Simulation summary

## Hg3Cd2Te5 (space group R-3m)
DFT-PBEsol results
volume: 27 A^3/atom